Calculated properties

Q: What does DFT (r2SCAN) give for the (112̄0) facet of Sn₄SbP₂ [R3̄m, rhombohedral] (t_film = 10.2 Å)?
A: The mean nearest-neighbour distance is 2.698 angstrom, the geometric slab thickness excluding atomic radii is 9.344 angstrom and the shortest interatomic distance is 2.572 angstrom.

Task: estimate the DFT (r2SCAN) result for the (110) surface of CoPt [P4/nmm] (7.6 Å film).
Answer: mean nearest-neighbour distance 2.464 angstrom, geometric slab thickness excluding atomic radii 5.782 angstrom and shortest interatomic distance 2.381 angstrom

Task: estimate the DFT (r2SCAN) result for the (010) facet of SrAgAl₂Si [Imm2, orthorhombic] (t_film = 8.8 Å).
Answer: mean nearest-neighbour distance 2.700 angstrom, geometric slab thickness excluding atomic radii 7.094 angstrom and shortest interatomic distance 2.490 angstrom

Q: What does DFT (r2SCAN) give for the (001) facet of VPd [P4/nmm, tetragonal] (t_film = 5.9 Å)?
A: The mean nearest-neighbour distance is 2.590 angstrom, the geometric slab thickness excluding atomic radii is 4.340 angstrom and the shortest interatomic distance is 2.590 angstrom.

Task: estimate the hybrid DFT (HSE06) result for the (112̄0) facet of ordered Mg₀.₂₅Cd₀.₇₅S₀.₇₅Se₀.₂₅ [P3m1, trigonal] (t_film = 4.1 Å).
Answer: mean nearest-neighbour distance 2.445 angstrom, geometric slab thickness excluding atomic radii 2.746 angstrom and shortest interatomic distance 2.366 angstrom

Task: estimate the DFT (PBEsol) result for the (010) facet of M'-GdTaO₄ (t_film = 5.5 Å).
Answer: mean nearest-neighbour distance 1.944 angstrom, geometric slab thickness excluding atomic radii 4.535 angstrom and shortest interatomic distance 1.831 angstrom

Task: estimate the DFT (PBEsol) result for a (11-20) film of MoRuGe (about 8 Å thick (on the ordered crystal's own axes), with Pd for the outermost Ru).
Answer: mean nearest-neighbour distance 2.523 angstrom, z_max − z_min of the atomic positions 6.588 angstrom and nearest-neighbour distance from a substitution site to the rest of the slab 2.454 angstrom

Task: estimate the DFT (r2SCAN) result for the (100) surface of CuNiO2 [C2/m] (12.1 Å film) (remark: doubtful).
Answer: mean nearest-neighbour distance 1.981 angstrom, geometric slab thickness excluding atomic radii 10.16 angstrom and shortest interatomic distance 1.959 angstrom

Task: estimate the DFT (PBEsol) result for a (010)-oriented film of Nb₃Pd (parent-cubic {110} orientation, thickness of about 9 Å, with replacement of the outermost niobium by chromium) (remark: doubtful).
Answer: mean nearest-neighbour distance 2.642 angstrom, z_max − z_min of the atomic positions 6.318 angstrom and nearest-neighbour distance from a substitution site to the rest of the slab 2.625 angstrom

Task: estimate the hybrid DFT (HSE06) result for the (112̄0) facet of ordered Ca₂NBr₀.₅I₀.₅ [R3̄m, rhombohedral] (t_film = 7.4 Å).
Answer: mean nearest-neighbour distance 2.489 angstrom, geometric slab thickness excluding atomic radii 7.049 angstrom and shortest interatomic distance 2.224 angstrom

Q: What does DFT (r2SCAN) give for the (001) facet of ScHf₄N₄ [I4/m, tetragonal] (t_film = 4.5 Å)?
A: The mean nearest-neighbour distance is 2.179 angstrom, the geometric slab thickness excluding atomic radii is 2.393 angstrom and the shortest interatomic distance is 2.162 angstrom.

Task: estimate the DFT (PBEsol) result for a (101̄0)-oriented film of Ni₂InGa₂ (around 11 Å in thickness, indices relative to the ordered structure's axes, outermost Ga exchanged for Pb).
Answer: mean nearest-neighbour distance 2.417 angstrom, z_max − z_min of the atomic positions 10.76 angstrom and nearest-neighbour distance from a substitution site to the rest of the slab 2.464 angstrom

Task: estimate the DFT (r2SCAN) result for the (110) facet of ScZr₅Zn₄ [P4/mmm, tetragonal] (t_film = 4.6 Å).
Answer: mean nearest-neighbour distance 2.826 angstrom, geometric slab thickness excluding atomic radii 2.614 angstrom and shortest interatomic distance 2.768 angstrom

Task: estimate the hybrid DFT (HSE06) result for the (112̄0) facet of LiSrP [P6₃/mmc, hexagonal] (t_film = 10.9 Å).
Answer: mean nearest-neighbour distance 2.643 angstrom, geometric slab thickness excluding atomic radii 9.231 angstrom and shortest interatomic distance 2.319 angstrom

Q: What does DFT (r2SCAN) give for the (101) surface of SrCa2Au3 [P4/mmm] (13.8 Å film)?
A: The mean nearest-neighbour distance is 3.055 angstrom, the geometric slab thickness excluding atomic radii is 12.52 angstrom and the shortest interatomic distance is 2.976 angstrom.

Task: estimate the DFT (PBEsol) result for the (112̄0) facet of Ir₂RhCo₃ [P3m1, trigonal] (t_film = 6.6 Å).
Answer: mean nearest-neighbour distance 2.422 angstrom, geometric slab thickness excluding atomic radii 5.171 angstrom and shortest interatomic distance 2.288 angstrom